Calculated properties

According to r²SCAN+rVV10, the reaction O-H* + TiI4 → O-TiI3* + HI (first ligand exchange) on hydroxylated anatase TiO2(001), with 4.7 terminal OH per nm² (1.28 nm² cell) has a Ti-O bond length of the newly formed bond in the product of 1.71 angstrom.
At the r²SCAN+rVV10 level, the reaction O-Ti(NMe2)3* + H2O → O-Ti(NMe2)2(OH)* + HNMe2 (co-reactant's ligand exchange; following O-H* + Ti(NMe2)4 → O-Ti(NMe2)3* + HNMe2; the grafted Ti is bonded to two O and one OH of the surface) on amorphous Ta2O5 surface bearing 4.7 OH groups per nm² (cell cross-section 1.27 nm² parallel to the surface) (remark: one patch of a glass that a learned potential made; other bonds change too) shows a Ti-O bond length of the newly formed bond in the product of 1.86 angstrom and a H-O bond length of the newly formed bond in the product of 0.98 angstrom.
According to r²SCAN+rVV10, the reaction Ga-O-H* + Ti(OMe)4 → Ga-O-Ti(OMe)3* + MeOH (next cycle's ligand exchange; following O-H* + GaMe3 → O-GaMe2* + CH4 and then O-GaMe2* + H2O → O-GaMe(OH)* + CH4 and then O-GaMe(OH)* + H2O → O-Ga(OH)2* + CH4; the grafted Ga is bonded to one O and one OH of the surface) on hydroxylated α-cristobalite SiO2(101) (single silanols, 4.9 OH/nm²) (calculated in a cell of 1.63 square nanometers) (remark: the reference surface relaxed to a lower form; the starting fragment isn't quite the equation's) has a length of the newly formed Ti–O bond in the product of 1.95 angstrom.